DFT results

We ran DFT (LDA) on a thin (110)-oriented layer of ZnTa8 (ca. 14 Å thick) and found that its density of electronic states g(E) within roughly 0.2 eV on either side of the Fermi level is 0.951 states/eV per atom.
We ran hybrid DFT (HSE06) on the (1 1 0) face of MoSrF6 [I4/m, #87] (film 8.7 angstroms in thickness) and found that its net magnetic moment μ is 0.25 μ_B/atom.
We ran HLE17 on CdS [Cm, #8] and found that its calculated largest energy gap near the Fermi level is 2.200 eV and its calculated HOMO-LUMO gap is 2.200 eV. Experiment gives CdS (hexagonal (greenockite)) a band gap of 2.42 eV (direct).
We ran vdW-DF2 on arsenic on the sulfur site (As_S) (next to 1 Sb) in Cu2Ba3Rb2Sb2S10 [P-1, #2] (site fraction 1/20) and found that its total spin magnetic moment of the cell is 0.998 μB and its largest local spin magnetic moment μ_spin is 0.274 μB.